{"formula": "glassy InGaZnO₄", "case": "O atom (bonded to 2 In and 1 Ga; 2.88 Å from the defect) at an O vacancy holding one H (charge +1; as H on metal; the missing O was bonded to 1 In and 3 Zn; nearest metals Zn at 1.8 Å, Zn at 2.0 Å, In at 2.2 Å, Zn at 2.6 Å and Ga at 3.3 Å)", "xc": "LAK on r2SCAN geometries", "remark": "such values missed their lab check; a learned potential made the glass", "electric quadrupole coupling constant C_Q of the O-17 nucleus [MHz]": 4.38}